r2SCAN + harmonic transition-state theory predicts that a defect-free O site near the interface of GeO2 on the Ge(001) substrate (0.8 Å into the Ge from interface 2, total charge +1, reaction: H in a bond of the channel → H on the interface's O) (remark: one path at one site in one model; only H's modes are counted; no tunnelling; not checked against measurements) has a kinetic isotope effect on the forward rate, hydrogen over deuterium (at 125 °C) of 2.0, a kinetic isotope effect on the forward rate, hydrogen over deuterium (at 400 °C) of 1.7, a kinetic isotope effect on the reverse rate, hydrogen over deuterium (at 125 °C) of 5.5 and a kinetic isotope effect on the reverse rate, hydrogen over deuterium (at 400 °C) of 2.8.
DFT (PBEsol) predicts that barium-doped Hf0.5Zr0.5O2 in the polar Pca2_1 phase, Ba on 6.25% of cation sites with compensating V_O on 3.12% of O sites ((001) film at +2% biaxial strain, one quasi-random Hf15Zr15Ba2O62 cell, uniform polarization reversal with oxygen crossing the cation planes, through Pbcm) (remark: the same calculation in r2SCAN+rVV10 missed its lab check; real films switch at far lower fields) has an intrinsic coercive field from the path's steepest slope (forward) of 16.3 MV/cm and an intrinsic coercive field from the path's steepest slope (backward) of 16.5 MV/cm.
r2SCAN+rVV10 predicts that Mg 3-atom cluster supported on TiN(111) with a complete F layer occupying the next layer of N sites (unreacted with the surface) (remark: this method missed its lab check; an idealized termination) has an energy of the heaped or upright form less the flat-lying form of -0.16 eV.
optB88-vdW on rev-vdW-DF2 geometries predicts that an ordered monolayer of the thiol C18H38S (R-SH → RS* + H*, R = octadecyl, H* on a surface anion) on hexagonal La2O3, clean (0001) surface (4.99 molecules per nm², 2 per cell) (remark: this kind of calculation missed its lab check; such changes were mostly too negative; includes a rearrangement of the surface) has a change in work function on coating (the step in the vacuum level, with no band bending) of -0.03 eV.
r2SCAN+rVV10 predicts that the band of the bend of OH bonded to Al (one mode per cell) at the reacting site after the step O-AlMe(OiPr)* + H2O → O-Al(OH)(OiPr)* + CH4 (earlier: AlMe2(OiPr) monomer binds at O-H and loses Me as CH4) on amorphous InGaZnO4 surface model (OH coverage = 6.9 nm⁻²) (1.2 nm² cell) (remark: not checked against measurements; one small patch, and a learned potential made the glass; the product may have lower forms) has an infrared intensity (per cell, field normal to the surface) of 110 km/mol.
r2SCAN+rVV10 predicts that the reaction Si-O + HBr → Si-Br + H-O of one molecule with one Si-O bond in OSG (SiCOH) with one methyl group per three Si atoms (modeled as Si30C10O55H30) (at one 1.65 Å bond picked for a low transition state, with the attacked Si bonded to 3 O and 1 C, and the leaving O to 2 Si at an angle of 122° to the bond) (remark: barely checked against measurements; the glass is a bond-switching model; probably about 0.2 eV too low, to judge by coupled cluster on molecules) has a transition-state energy (relative to the free gas and the empty glass) of 0.74 eV and an activation barrier (from the molecule's lowest state beside the bond) of 1.17 eV.
r2SCAN meta-GGA predicts that Tc on Ti's site in tetragonal SrTiO3 (I4/mcm) (net spin 1 μB at charge +2 and 2 μB at charge +1) (remark: depends on the cell's size; may include a distortion of the host itself) has a mass-weighted displacement ΔQ between the charge states (+2/+1) of 1.35 amu^½ Å and a largest displacement of an atom between the charge states (+2/+1) of 0.07 Å.
harmonic transition-state theory on rev-vdW-DF2 predicts that the reaction Al(Me-amd)(CH3)2* → Al(CH3)2* + Me-amd* on Al/Cu-terminated η2-CuAl(001) (axes b < c < a) (Me-amd: N,N'-dimethylacetamidinate) (remark: this method missed its lab check on barriers; no saddle was found on the path) has a log10 of the forward rate constant in s⁻¹ (200 °C) of 10.6, a log10 of the forward rate constant in s⁻¹ (300 °C) of 11.4, a log10 of the forward rate constant in s⁻¹ (400 °C) of 11.9, a log10 of the backward rate constant in s⁻¹ (300 °C, per site at unit coverages) of 9.5 and a log10 of the reaction probability per collision from the gas (300 °C) of 0.0.
HSE06 on r2SCAN+rVV10 geometries gives a 6-layer MoS2 stack with AbA CaC AbA BcB CaC AbA stacking (sites lettered from the bottom, anions in capitals) (remark: not checked against measurements) a share of the conduction band minimum on layer 5 from the bottom of 0.00 % and a share of the conduction band minimum on layer 6 from the bottom of 0.00 %.
r2SCAN meta-GGA predicts that S migration by the interstitial mechanism in RuO2 (P42/mnm) (at the highest saddle for diffusion along [001], S next to 2 O and 1 Ru, host Ru displaced off the lattice sites) (remark: run without spin, though r2SCAN would give the crystal moments) has a shortest S-O distance of 1.68 Å, a shortest S-Ru distance of 2.13 Å, a distance of S from the nearest ideal O site (an occupied one) of 1.27 Å and a distance of S from the nearest vacated Ru site of 1.4 Å.
harmonic transition-state theory on rev-vdW-DF2 predicts that the reaction Ir(MeCp)(chd)* → Ir(chd)* + (MeCp)* on Ir(211) precovered with 7.7 O per nm² (1.82 nm² cell, chd: 1,3-cyclohexadiene) (remark: this method missed its lab check on clean surfaces' barriers; may be too fast, as any rise to the separated fragments isn't counted) has a log10 of the reaction probability per collision from the gas (300 °C, if the layer doesn't block it) of 0.0.
CCSD(T)//ωB97X-D3(BJ) gives the gas-phase dissociation AlCl2(OtBu) → AlCl2 + OtBu (remark: not checked against measurements) a bond dissociation energy at 0 K of 5.06 eV.
B3LYP-D4/C-PCM predicts that transition state 4 for H3PO4-aided hydrolytic Si-N bond scission in SiF3-NHSi(OH)3, a cluster model of SiN_x, in water (3 further explicit waters, etchant at 1 mol/L, associative path; at this point: H transfer) has a Si-N distance (bond to the leaving group) of 1.978 Å and a magnitude of the imaginary frequency of 498 cm-1.
r2SCAN meta-GGA gives an interstitial Mg atom in borosilicate glass with a B:Si ratio of 4:15 (charge +1, Fermi level at mid-gap, mean over cells' lowest sites) (remark: not checked against measurements; the glass is a bond-switching model) a solution energy (against bulk Mg) of 0.69 eV and a solution energy (against a free Mg atom) of -1.02 eV.
TASK on r2SCAN geometries predicts that bulk AlSb (F-43m) in which Mg substitutes for 6.25% of the Al (N_Mg = 1.1×10²¹ cm⁻³) (periodic array of neutral dopants, at the undoped r2SCAN+rVV10 lattice, no spin-orbit coupling) (remark: not checked against measurements) has a number of free holes per dopant of 1.
HSE06//r2SCAN+rVV10 predicts that the removal of one surface atom as SiF3(g) on silicon (100)-(2×1) with a single hydrogen on each dimer atom, after adsorbing 2.5 HF per square nanometre (1.18 nm² cell) (remark: not checked against measurements; a rebuilt layer, which a real surface needn't reach; an upper bound) has a removal energy (at the easiest site found, with any ligands taken from the surface) of 3.09 eV.